Computed values

| crystal | symmetry | functional | remark | heat of formation [eV per atom] |
|---|---|---|---|---|
| VAu4 | I4/m | DFT (r2SCAN) | not the ground state | -0.07 |
| Ti₃SiN₂ | #194 | MS-PBEl | doubtful: it includes the strain energy of another functional's geometry | -1.33 |
| ZrTi4MoN6 | P3m1 | PET-OMAD-S (machine-learned potential) | - | -1.66 |
| K₃Sc₃Te₅Se | #8 | hybrid DFT (HSE06) | - | -1.52 |
| Ga2Al3N3As2 | Imm2 | DFT (PBEsol) | - | -0.51 |
| NbIrAgAl | #216 | PET-OMat-S (machine-learned potential) | - | -0.27 |
| Tl₄GeSb₂Te | #121 | hybrid DFT (HSE06) | doubtful: it includes the strain energy of another functional's geometry | 0.06 |
| SrCuPtGe₂ | #119 | DFT (PBEsol) | - | -0.58 |
| LiIn2AsS2 | I-4m2 | hybrid DFT (HSE06) | doubtful: it includes the strain energy of another functional's geometry | -0.80 |
| AlAsSiSe | #156 | optB88-vdW | - | -0.46 |
| ordered Sr₀.₅Ca₀.₅Co₂Ge₂ | #65 | optB88-vdW | doubtful: it includes the strain energy of another functional's geometry | -0.48 |
| Li6S2Se | I4/mmm | r2SCAN+D3(BJ) | doubtful: it includes the strain energy of another functional's geometry | -1.53 |
| Mg₂RuIn₂Ga | #12 | hybrid DFT (HSE06) | - | -0.14 |
| Fe₃As₂ | #164 | hybrid DFT (HSE06) | doubtful: the cell isn't fully relaxed | 0.12 |
| LaAuZnGa₂ | #119 | LAK | doubtful: it includes the strain energy of another functional's geometry | -0.63 |
| LaHfC | #59 | DFT (PBEsol) | - | -0.43 |
| Hf₂ZrAg | #123 | DFT (LDA) | - | -0.08 |
| ordered Mg₀.₂₅Hg₀.₁₂₅Zn₀.₆₂₅Se | #156 | DFT (PBEsol) | - | -0.73 |
| Cs₂CoF₆ | #225 | hybrid DFT (HSE06) | doubtful: the run may have ended in a false, metastable or unconverged electronic or spin state | -2.41 |
| HfTa2AlC4 | Pmmm | LAK | - | -0.55 |
| Ag2CdGeTe4 | I-4 | DFT (r2SCAN) | - | -0.22 |
| CaPdO₃ | #182 | hybrid DFT (HSE06) | doubtful: it includes the strain energy of another functional's geometry | -1.46 |
| SiCl3 | R-3 | optB88-vdW | - | -1.32 |
| ordered Ta₀.₂₅Nb₀.₇₅VAl | #25 | DFT (LDA) | doubtful: it includes the strain energy of another functional's geometry | -0.17 |
| La₂RuAgC | #123 | LAK | - | -0.34 |
| V₆PdSi | #200 | DFT (PBEsol) | - | -0.32 |
| La₂ZnGa | #123 | PET-OMat-S (machine-learned potential) | - | -0.45 |
| ReWS₃Se | #156 | HSE06+D3(BJ) | - | -0.65 |
| NbVS₃Te | #156 | MS-B86bl | doubtful: it includes the strain energy of another functional's geometry | -0.77 |
| BaSrMg4Au2Ag2 | Amm2 | DFT (PBEsol) | - | -0.41 |
| Ag₅In | #12 | PET-OMat-S (machine-learned potential) | - | -0.05 |
| CaAuAs | P63mc | hybrid DFT (HSE06) | doubtful: it includes the strain energy of another functional's geometry | -0.94 |